* Rb3Tb3TeS8 (R-3m): r2SCAN+rVV10 shifted to the HSE06 gap refractive index at long wavelengths 2.42, electronic permittivity 5.85, refractive index at 589 nm 2.70, birefringence at long wavelengths 0.247, birefringence at 589 nm 0.428, onset of direct absorption at 1 per μm 2.64 eV
* MgUB2O7 (Pbcm): r²SCAN electrons per atom (filled shells, U 6d) 1.6, band centre from the valence band top (filled shells, U 6d) -3.19 eV, electrons per atom (filled shells, U 5f) 2.5, band centre from the valence band top (filled shells, U 5f) -1.68 eV, electrons per atom (filled shells, B 2p) 1.0, band centre from the valence band top (filled shells, B 2p) -4.11 eV